crystal, symmetry, system, method, remark, distance between P and its nearest neighbor Al in the +3 charge state [Å]
Al8SbAs7, F-43m, "interstitial P, an ordered alloy", HSE, the guest may have taken a host atom's site, 2.42